DFT (r2SCAN) run on Cu (copper) (Fm-3m, No. 225), ordered alloy with Bi on 1 of 16 Cu sites, Cu15Bi cell with Im-3m symmetry, no net charge finished: mean lattice constant a (of the host's cell) = 3.678 Å
DFT (PBEsol) run on InP (indium monophosphide) (F-43m, No. 216), ordered alloy with Y on 1 of 8 In sites, F-43m In7YP8 simulation cell, zero net charge finished: mean lattice constant a (of the host's cell) = 5.931 Å
DFT (PBEsol) run on W (wolfram) (Im-3m, No. 229), ordered alloy with Ru on 1 of 16 W sites, charge-neutral W15Ru cell with Pm-3m symmetry finished: mean lattice constant a (of the host's cell) = 3.146 Å
DFT (PBEsol) run on Ru (elemental ruthenium) (P6_3/mmc, No. 194), ordered alloy with Sn on 1 of 16 Ru sites, P-6m2 Ru15Sn simulation cell, zero net charge finished: mean lattice constant a (of the host's cell) = 2.713 Å, mean lattice constant c (of the host's cell) = 4.298 Å